[PBEsol+D3(BJ)] Ga2Al3 [R-3m]: density of states N(E) averaged over approximately EF ± 0.2 eV = 0.383 states/eV per atom
[WC] Rh2LaSi2 (100) [I4/mmm], slab thickness = 8.2 Å: density of states N(E) averaged over approximately EF ± 0.2 eV = 0.511 states/eV per atom
[r2SCAN] InTi5, (010) film, thickness ~12 Å, Zr replacing the outermost Ti atoms: density of states N(E) averaged over approximately EF ± 0.2 eV = 1.009 states/eV per atom, spin polarization around the Fermi energy = 0.46 %, largest on-site spin moment = 0.258 Bohr magnetons
[PBEsol+SOC] GdCu [Pm-3m], (110) surface, 9.7 Å film: density of states N(E) averaged over approximately EF ± 0.2 eV = 1.332 states/eV per atom, largest on-site spin moment = 6.784 Bohr magnetons, maximum on-site orbital magnetic moment (absolute value) = 0.158 Bohr magnetons
[PBEsol] CuPt5W4 [P4/mmm]: density of states N(E) averaged over approximately EF ± 0.2 eV = 0.629 states/eV per atom, Voigt–Reuss–Hill shear modulus = 147.3 GPa, E_VRH = 378.9 GPa, second-order elastic constant C11 = 583.6 GPa, second-order elastic constant C12 = 102.2 GPa, second-order elastic constant C13 = 212.9 GPa
[r2SCAN] GaPtSc (010) [Pnma], slab thickness = 8.7 Å: density of states N(E) averaged over approximately EF ± 0.2 eV = 0.491 states/eV per atom
[r2SCAN] VMoC2 (10-10) [P-3m1], slab thickness = 9.9 Å: density of states N(E) averaged over approximately EF ± 0.2 eV = 0.611 states/eV per atom
[optPBE-vdW] Ir5Ti4Sc [P4/mmm]: density of states N(E) averaged over approximately EF ± 0.2 eV = 0.877 states/eV per atom
[HSE06] YRhPdIn [F-43m], (110) surface, 7.0 Å film: density of states N(E) averaged over approximately EF ± 0.2 eV = 0.543 states/eV per atom
[HSE06] AuBi2Sb [R-3m], (10-10) surface, 3.7 Å film (remark: doubtful): density of states N(E) averaged over approximately EF ± 0.2 eV = 0.359 states/eV per atom
[HSE06] Zr4ZnGaC2 [P-6m2]: density of states N(E) averaged over approximately EF ± 0.2 eV = 0.427 states/eV per atom
[r2SCAN+SOC] Zr3Rh2AuAl3 [P-62m], (10-10) surface, 6.3 Å film: density of states N(E) averaged over approximately EF ± 0.2 eV = 0.768 states/eV per atom
[LDA] CoNi4 [I4/m], (001) surface, 5.2 Å film: density of states N(E) averaged over approximately EF ± 0.2 eV = 1.522 states/eV per atom, spin polarization around the Fermi energy = -71.45 %, largest on-site spin moment = 1.884 Bohr magnetons
[r2SCAN] Pd5V (100) [Cmmm], slab thickness = 7.7 Å (remark: doubtful): density of states N(E) averaged over approximately EF ± 0.2 eV = 0.995 states/eV per atom
[PBEsol] NiIrO4, (010) film, ~12 Å thick ({110} of the parent tetragonal lattice), outermost O replaced by S: density of states N(E) averaged over approximately EF ± 0.2 eV = 0.689 states/eV per atom, spin polarization around the Fermi energy = -7.36 %, largest on-site spin moment = 0.837 Bohr magnetons
[r2SCAN+rVV10] NiLaGe2 (001) [Cmcm], slab thickness = 4.2 Å: density of states N(E) averaged over approximately EF ± 0.2 eV = 0.738 states/eV per atom
[HSE12s] GaRhLa, (10-10) film, film thickness ~12 Å, plane indexed on the ordered lattice, Zr replacing the outermost La atoms: density of states N(E) averaged over approximately EF ± 0.2 eV = 0.510 states/eV per atom
[PBEsol] SrCaZn2Sn2 [P3m1], (11-20) surface, 7.0 Å film: density of states N(E) averaged over approximately EF ± 0.2 eV = 0.395 states/eV per atom
[HSE06] Sn6CuAu3Ni2 (11-20) [P-31m], slab thickness = 3.6 Å: density of states N(E) averaged over approximately EF ± 0.2 eV = 0.501 states/eV per atom
[r2SCAN] Rh4Cu [I4/m], (110) surface, 8.4 Å film: density of states N(E) averaged over approximately EF ± 0.2 eV = 1.516 states/eV per atom
[r2SCAN] Sc3SiSe, (100) film, film thickness ~15 Å, plane indexed on the ordered lattice, Ga replacing the outermost Sc atoms: density of states N(E) averaged over approximately EF ± 0.2 eV = 0.646 states/eV per atom
[PBEsol] NbTiSb (001) [P4/nmm], slab thickness = 17.6 Å: density of states N(E) averaged over approximately EF ± 0.2 eV = 0.862 states/eV per atom
[LDA] NbCoGe2 (101) [P4/nmm], slab thickness = 13.5 Å: density of states N(E) averaged over approximately EF ± 0.2 eV = 0.617 states/eV per atom
[r2SCAN] YSc2Hf3N6 [C2/m], (010) surface, 14.4 Å film: density of states N(E) averaged over approximately EF ± 0.2 eV = 0.324 states/eV per atom
[LDA] Bi2Sn2Ca [Cmcm] (remark: doubtful): density of states N(E) averaged over approximately EF ± 0.2 eV = 0.398 states/eV per atom
[LDA] Sn2In3Ag2 [C2/m] (remark: doubtful): density of states N(E) averaged over approximately EF ± 0.2 eV = 0.356 states/eV per atom
[r2SCAN+SOC] PtRuW2 (100) [I4/mmm], slab thickness = 3.9 Å: density of states N(E) averaged over approximately EF ± 0.2 eV = 0.800 states/eV per atom
[PBEsol] ZrAsS (100) [Immm], slab thickness = 5.4 Å (remark: doubtful): density of states N(E) averaged over approximately EF ± 0.2 eV = 0.303 states/eV per atom
[r2SCAN] W4V5Nb [P4/mmm]: density of states N(E) averaged over approximately EF ± 0.2 eV = 0.986 states/eV per atom
[HISS+SOC] Zr4NS, (110) film, ~8 Å thick ({100} of the parent tetragonal lattice), outermost S replaced by Se: density of states N(E) averaged over approximately EF ± 0.2 eV = 0.664 states/eV per atom
[r2SCAN] Y2ScIn2 [P4/mbm], (100) surface, 15.6 Å film: density of states N(E) averaged over approximately EF ± 0.2 eV = 0.923 states/eV per atom
[r2SCAN] CuIr8 (110) [I4/mmm], slab thickness = 17.2 Å: density of states N(E) averaged over approximately EF ± 0.2 eV = 1.147 states/eV per atom